Simulation summary

orthorhombic Co₂Fe₃Mn [Cmmm] by PET-OMat-S (machine-learned potential) => formation energy 0.0 eV/atom
rhombohedral In₂S₃Sb₂Te₃ [R-3m] by TM (remark: doubtful: it includes the strain energy of another functional's geometry) => formation energy -0.4 eV/atom
tetragonal AgHfZr₂ [P4/mmm] by r2SCAN => formation energy -0.1 eV/atom
zinc-blende cobalt mononitride by HSE06 => formation energy 0.6 eV/atom
orthorhombic AgBaSe₃Y [Cmcm] by r2SCAN => formation energy -1.8 eV/atom
triclinic LaLu₃S₈ [P1] by MACE-MPA-0 (machine-learned potential) => formation energy -1.7 eV/atom
cubic CuSbSn [F-43m] by r2SCAN-L => formation energy 0.1 eV/atom
trigonal GeS₆TiZr [P3m1] by LDA => formation energy -1.2 eV/atom
hexagonal CInTiV [P6₃mc] by TM => formation energy -0.6 eV/atom
monoclinic Al₂As₂Cs₂S [C2/m] by PET-OMAD-S (machine-learned potential) => formation energy -0.8 eV/atom
cubic K₂O₆RuTa [Fm-3m] by r2SCAN (remark: doubtful: the cells may be in different spin or electronic states, so their differences needn't come from the stated change) => formation energy -2.1 eV/atom
CrB4 [Pnnm] by PET-OMat-S (machine-learned potential) => formation energy -0.3 eV/atom
tetragonal GaIn₂P₂Sb [I-4m2] by r2SCAN => formation energy -0.3 eV/atom
tetragonal Pb₃Se₄Zn [I-42m] by SevenNet-0 (machine-learned potential) => formation energy -0.5 eV/atom
tetragonal Hg₄SeTe₃ [P-4m2] by LDA => formation energy -0.2 eV/atom
NbZn2Al3 [P4/mmm] by r2SCAN+SOC => formation energy -0.1 eV/atom
orthorhombic Ge₅Si₂Sn [Pmm2] by PBEsol => formation energy 0.0 eV/atom
Pb3Zn2SeSTe3 [Cm] by TM (remark: doubtful: it includes the strain energy of another functional's geometry) => formation energy -0.3 eV/atom
monoclinic BiSbSeTe₂ [P2/m] by SCAN (remark: doubtful: it includes the strain energy of another functional's geometry) => formation energy -0.2 eV/atom
BaCuGa3 [I4mm] by PBEsol => formation energy -0.4 eV/atom
orthorhombic zirconium monosilicide (ZrSi) [Cmcm] by PBEsol => formation energy -0.5 eV/atom; vs lab value: ZrSi (orthorhombic): formation enthalpy = -35.4 kcal/mol
monoclinic Bi₃Lu₅ScTe₃ [Cm] by r2SCAN => formation energy -1.1 eV/atom
Ti5Te [C2/m] by HSE06 => formation energy -0.3 eV/atom
tetragonal AgCuHf [I4mm] by AM05 => formation energy -0.1 eV/atom
tetragonal ScY₄ [I4/m] by WC (remark: doubtful: it includes the strain energy of another functional's geometry) => formation energy 0.1 eV/atom
tetragonal Ga₆RhSr [P4/mmm] by r2SCAN+SOC => formation energy -0.5 eV/atom
cubic AuHfMnRh [F-43m] by PBEsol => formation energy -0.3 eV/atom
tetragonal Ba₂CInSr [P4/mmm] by MS-PBEl => formation energy 0.2 eV/atom
monoclinic NbS₃Se₃W₂ [Cm] by rVV10 => formation energy -0.8 eV/atom
tetragonal CuTiZr [I4mm] by r2SCAN => formation energy -0.1 eV/atom
tetragonal Cu₂GaZr [P4/mmm] by TPSS (remark: doubtful: it includes the strain energy of another functional's geometry) => formation energy -0.2 eV/atom
tetragonal BaGaMg [P4/nmm] by LAK => formation energy -0.3 eV/atom